{"compound": "MoV", "space_group": "Cmmm, no. 65", "method": "hybrid DFT (HSE06)", "computed band gap [eV]": 0.00}
{"compound": "PbCd3Se2Te2", "space_group": "Amm2", "method": "hybrid DFT (HSE06)", "computed band gap [eV]": 1.57}
{"compound": "CSe", "space_group": "Pnma, no. 62", "method": "HSE06+D3", "computed band gap [eV]": 4.19}
{"compound": "Pd8CuCo", "space_group": "Cmmm, no. 65", "system": "at 6 GPa", "method": "DFT (r2SCAN)", "computed band gap [eV]": 0.00}